DFT results

Task: estimate the PBEsol result for tetragonal ScTaP₂ (P4/mmm).
Answer: lowest zone-center optical phonon frequency (negative if imaginary) 109.9 cm-1

Task: estimate the PBEsol result for rhombohedral PdSnTe₂ (R-3m).
Answer: electronic density of states near the Fermi level (within about 0.2 eV) 0.539 states/eV per atom, mean Fermi velocity ⟨v_F⟩ 8.482 10⁵ m/s, VRH shear modulus G 31.13 GPa, VRH Young's modulus 81.94 GPa, second-order elastic constant C11 116.8 GPa and second-order elastic constant C12 47.86 GPa

Q: What does r2SCAN give for TlHF2 (R-3m) (+1% uniaxial strain along [0001], other dimensions held)?
A: The mean distance to the closest neighbouring atom is 1.556 Å, the distance from thallium to the closest atom in its first coordination shell is 2.808 Å and the longest Tl bond length in the first coordination shell is 2.808 Å.

Q: What does r2SCAN give for monoclinic Ca₃Ga₂As₄ (C2/c) (on the lattice of Ca3Ga2P4) (remark: doubtful)?
A: The mean high-frequency relative permittivity is 9.815 and the long-wavelength refractive index n_∞ averaged over polarisation directions is 3.133.